DFT results

[DFT-PBEsol] Hf5 N6 Zr1 in P-62m, hexagonal, +1.5% [0001] uniaxial strain: electronic density of states near the Fermi level (within about 0.4 eV) = 0.281 states/eV per atom
[DFT-PBE] CoNi3Si8 in C2/m: electronic density of states near the Fermi level (within about 0.4 eV) = 0.193 states/eV per atom
[DFT (r2SCAN)] MgHgTe2 in P4/mmm: electronic density of states near the Fermi level (within about 0.4 eV) = 0.317 states/eV per atom
[DFT-PBE] Ge1 Pt5 Ru1 Si5 in Pm, monoclinic: electronic density of states near the Fermi level (within about 0.4 eV) = 0.257 states/eV per atom
[DFT (LDA)] LaFe4P12 in Im-3, +2.25% biaxial strain in the (001) plane, other dimensions held (remark: doubtful): electronic density of states near the Fermi level (within about 0.4 eV) = 0.298 states/eV per atom
[PBE+rVV10L] C2 Ge1 Si3 in Cmc21, orthorhombic, under 8 GPa (remark: doubtful): electronic density of states near the Fermi level (within about 0.4 eV) = 0.213 states/eV per atom
[DFT (r2SCAN)] spinel cobalt orthogermanate: electronic density of states near the Fermi level (within about 0.4 eV) = 0.524 states/eV per atom, spin polarization P close to the Fermi level = -100 %, maximum local spin moment = 2.666 μ_B [measured: ordered moment = 3.2 μB (spinel, for Co, neutron diffraction)]
[DFT-PBE] Al1 N6 Nb4 Zr1 in P3m1, trigonal: electronic density of states near the Fermi level (within about 0.4 eV) = 0.363 states/eV per atom
[DFT-PBE] Ag1 Al8 Cu1 Ni2 Pt4 in Imm2, orthorhombic, +1% equibiaxial strain in (001): electronic density of states near the Fermi level (within about 0.4 eV) = 0.292 states/eV per atom, half-trace of the in-plane stress tensor (compression negative) = 1.088 GPa
[DFT-PBEsol] Li3VNi3O8 in R-3m: electronic density of states near the Fermi level (within about 0.4 eV) = 0.435 states/eV per atom, spin polarization P close to the Fermi level = 74.22 %, maximum local spin moment = 0.926 μ_B
[TPSS] Mo1 S5 Ti1 in Pmn21, orthorhombic (remark: doubtful: the cell's symmetry or starting geometry may have kept it from a lower structure): electronic density of states near the Fermi level (within about 0.4 eV) = 0.428 states/eV per atom
[DFT-PBEsol] In1 Li1 Sb2 Sr2 in Pmn21, orthorhombic, +1.5% shear, axes [010] and [001]: electronic density of states near the Fermi level (within about 0.4 eV) = 0.300 states/eV per atom